{"formula": "Pd7Sb", "sg": "Fm-3m", "xc": "r²SCAN", "remark": "without LO-TO splitting", "top zone-centre optical mode [cm-1]": 218}
{"formula": "La4Sc2O9", "sg": "P3m1", "xc": "PET-OMAD-S (machine-learned potential)", "remark": "doubtful: it relaxed to a cell whose proportions differ from the given one's by over 8%; without LO-TO splitting", "top zone-centre optical mode [cm-1]": 586}
{"formula": "Ca3SiO", "sg": "Imma", "xc": "r²SCAN", "remark": "without LO-TO splitting", "top zone-centre optical mode [cm-1]": 394}
{"formula": "MnNi3Ga2", "sg": "P-3m1", "case": "+1.5% biaxial (0001) strain at constant perpendicular cell length", "xc": "SevenNet-0 (machine-learned potential)", "remark": "without LO-TO splitting", "top zone-centre optical mode [cm-1]": 220}